Computed values

MgHgTe2 (Pmn21) by r2SCAN => r2SCAN band gap without spin-orbit coupling 1.01 eV
mimetite (Pb5(AsO4)3Cl) by r2SCAN => r2SCAN band gap without spin-orbit coupling 3.57 eV